hybrid DFT (HSE06) run on MgO [Fm-3m], Na on Mg's site next to Ti on Mg's site, charge -1, spin 1, about C2v symmetry finished: total net spin on magnesium atoms = 0.06 electrons, total net spin on sodium atoms = 0.00 electrons, total net spin on oxygen atoms = 0.25 electrons, total net spin on titanium atoms = 1.68 electrons